DFT results

compound & space group & theory & phonon-limited resistivity at 300 K [μΩ cm] \\
\hline
InTi$_{2}$N & R$\bar{3}$m, rhombohedral & DFT-r2SCAN & 42.1 \\
Pt$_{2}$SrAs$_{2}$ & I4/mmm, tetragonal & DFT-PBEsol & 25.4 \\